Computed values

Task: estimate the PET-OMAD-S (machine-learned potential) result for HfSiC2 (P3m1).
Answer: elastic constant C44 34.82 GPa, Poisson's ratio (Hill average) 0.354, longitudinal speed of sound in a polycrystal 5.693 km/s, transverse speed of sound in a polycrystal 2.708 km/s and elastic Debye temperature 385.4 K

Task: estimate the PBE+D3(BJ) result for a 2D form of AsGeSe (Pnna) (thickness of 3 layers).
Answer: electron affinity 4.0 eV

Q: What does DFT-PBE give for SiSnV6 (Pm-3) (remark: doubtful)?
A: The density of states within about 0.4 eV of the Fermi level is 1.133 states/eV per atom.

Task: estimate the revPBE result for pyrite-type NiS2(1 1 0) surface (Pa-3) (7.8 Å thick film) (remark: doubtful: it includes the strain energy of another functional's geometry).
Answer: surface energy 0.3 J/m2

Task: estimate the DFT (r2SCAN) result for CoRuSi2(0 0 1) surface (P2_1) (4.6 Å thick film) (remark: doubtful: it includes the strain energy of another functional's geometry).
Answer: surface energy 2.1 J/m2

Q: What does DFT-PBE give for Na3PSe4(1 0 0) surface (P-42_1c) (7.4 Å thick film)?
A: The surface energy is 0.2 J/m2.

Q: What does DFT-PBEsol give for C5Ge8SiSn6 (Pm)?
A: The energy of mixing from Sn3Ge4Si3 and Sn3Ge4C3 in the R3m structure is 54.91 meV/atom.

Task: estimate the MACE-MPA-0 (machine-learned potential) result for AuPt(10-10) surface (R-3m) (4.1 Å thick film).
Answer: surface energy 1.2 J/m2

Task: estimate the DFT (LDA) result for MgZn3SSe3 (Pm).
Answer: lattice constant a 7.915 Å, lattice constant b 3.947 Å and lattice constant c 11.15 Å

Task: estimate the PET-OMat-S+D3(BJ) (machine-learned potential) result for an In-for-W substitution in MoS3TeW (P3m1) (on 1 of 4 sublattice sites).
Answer: substitution energy 3.9 eV

Q: What does DFT-PBEsol give for a neutral H interstitial in alpha-cristobalite O2Si (P4_12_12) (supercell size: 24 atoms, chemical potential limit: O-rich)?
A: The defect formation energy is 2.4 eV.

Q: What does DFT-PBE give for the (11-20) surface of Ga2Al3As5 (R3m) (8.1 Å film)?
A: The mean distance to the nearest neighbour is 2.463 Å, the distance between the film's outermost nuclei is 6.631 Å and the shortest distance between two atoms is 2.447 Å.

Task: estimate the DFT-PBEsol result for BiNa2O6V (R3).
Answer: density 5.193 g/cm³, mean distance to the nearest neighbour 1.994 Å, lattice constant a 5.360 Å, lattice constant c 15.50 Å and mean distance from Na to its 3 nearest neighbours 2.347 Å

Task: estimate the DFT-PBEsol result for GeO8SiSn2 (Immm).
Answer: hole mass (harmonic mean over directions) 1.335 m_e, shear modulus (Hill average) 113.8 GPa, Young's modulus (Hill average) 292.0 GPa, highest zone-centre vibration of the computed cell 800.4 cm⁻¹ and energy of mixing from SnGeO4 and SnSiO4 in the Cmmm structure 2.639 meV/atom

Q: What does DFT-PBE give for hcp Ir(0001) surface (P6_3/mmc) (11.1 Å thick film)?
A: The work function is 5.6 eV.
When Ir (phase not stated) is measured, the work function is 5.4 eV (zero-temperature intercept of linear fit in T).

Q: What does HSE06@PBE give for AgKO2(0 1 0) surface (P2_1/c) (3.7 Å thick film)?
A: The electron affinity is 2.3 eV.

Task: estimate the DFT-PBE result for a Ca-for-Sr substitution in fluorite-type Cl2Sr (on 1 of 16 sublattice sites).
Answer: substitution energy 0.6 eV

Q: What does WC give for rock-salt LuS(1 1 0) surface (5.6 Å thick film)?
A: The surface energy is 1.3 J/m2.

Task: estimate the PBE+D3(BJ) result for MoS4W (Pm).
Answer: energy of formation -1.0 eV/atom

Q: What does HSE06@PBE give for BiLi2NbO6(11-20) surface (R-3) (10.5 Å thick film)?
A: The electron affinity is 6.2 eV.

Task: estimate the DFT-PBEsol result for MoTaW (I4mm).
Answer: density of states within about 0.2 eV of the Fermi level 0.386 states/eV per atom and mean Fermi velocity 8.086 10⁵ m/s

Task: estimate the DFT (r2SCAN) result for AlGaIn2P4 (P3m1).
Answer: computed widest gap near the Fermi level 1.333 eV and computed gap between filled and empty levels 1.333 eV
Measurements on Al0.25Ga0.25In0.5P (alloy, F-43m) find a band gap of 2.25 eV (disordered alloy, at direct-indirect crossover composition).

Task: estimate the DFT-PBEsol result for AlGaIn2O6 (R3).
Answer: computed band gap 2.2 eV

Task: estimate the PET-OMAD-S (machine-learned potential) result for the (001) surface of Ti2NbN3 (I4/mmm) (12.9 Å film).
Answer: surface energy 1.3 J/m2